Computed values

## BeAl2SiO6 (Pmna), (001) surface
r2SCAN meta-GGA results
surface formation energy: 1.63 J/m2

## Ta₃AuAl₂C (Fd3̄m)
r2SCAN meta-GGA results
calculated density: 12.91 g cm⁻³
decomposition energy (negative if stable): -18 meV/atom
cohesive energy (E_coh): 6.57 eV per atom
DOS at the Fermi level: 0.32 per eV per atom

## MgTi₃C₂N₂ (P6₃/mmc), spin polarisation off
r2SCAN meta-GGA results
formation energy per atom: -1.22 eV per atom

## InGa14Sb3As12 (I-4), carriers: electrons
HSE06 with spin-orbit coupling where it matters, at 300 K results
n-type DOS effective mass m_d* at the HSE06 level: 0.06 m0

## KAsF6 (R-3m)
r2SCAN meta-GGA results
net spin moment: 0.00 Bohr magnetons per atom

## KTlLa₄O₄Te₃ (Cmmm)
r2SCAN meta-GGA results
calculated density: 6.31 g cm⁻³
cohesive energy (E_coh): 5.52 eV per atom

## Li₃Pr₄ScMo₈O₃₂ (C2)
r2SCANh results
remark: 4f moments left out; the magnetic order is undecided
maximum local magnetic moment: 0.43 μB
magnetisation μ_0M: 0.04 T
energy gain of the FM state over the most stable alternative spin configuration: 0.0 meV per magnetic atom

## Ba₁₅EuSc₁₆O₄₀ (Pm)
r2SCAN meta-GGA results
remark: the magnetic order is undecided
net spin moment: 0.10 Bohr magnetons per atom

## MgZnBe₂Te₄ (Pc)
r2SCAN meta-GGA results
atomic volume: 26.6 A^3/atom

## LaBiO₂Te (I4mm)
G0W0 from r2SCAN (with r2SCAN's spin-orbit coupling added) results
calculated minimum direct band gap (G0W0+SOC): 1.45 eV
calculated difference between the direct and fundamental band gaps (G0W0+SOC): 0.16 eV

## Ba₄W₃S₇ (Fm3̄m)
HSE06 hybrid DFT results
calculated minimum direct energy gap: 1.49 eV
bandgap calculated with spin–orbit coupling (SOC): 1.46 eV

## Sr₁₁As₆O₂ (P4̄m2)
r2SCAN meta-GGA results
compression modulus: 44 GPa